First-principles data

PBEsol predicts that a monolayer of In2S2Se adopting the α-In2Se3 structure, layer sequence S–In–Se–In–S from top to bottom (uniform polarization reversal at fixed lattice) (remark: not checked against measurements) has an Eb for polarization switching of 17.52 meV per 5-atom cell. r2SCAN gives single-layer GaInS2Se with the α-In2Se3 structure, layer sequence S–Ga–Se–In–S from the bottom (polar phase with the 4-coordinated metal on the bottom, coherent switching, fixed cell) (remark: not checked against measurements) a barrier for switching out of the polar form of 438.67 meV per 5-atom cell and a switching barrier back from the reversed form of 10.56 meV per 5-atom cell. r2SCAN+rVV10 gives an α-In2Se3-type monolayer of GaInSe3 (Se-Ga-Se-In-Se from the bottom) (polar phase with the 4-coordinated metal on the bottom, coherent switching, fixed cell) (remark: not checked against measurements) a barrier for switching out of the polar form of 470.47 meV per 5-atom cell and a switching barrier back from the reversed form of 9.61 meV per 5-atom cell. PBEsol predicts that single-layer Al2O3 with an α-In2Se3-type structure (uniform polarization reversal at fixed lattice) (remark: not checked against measurements) has an Eb for polarization switching of 57.99 meV per 5-atom cell.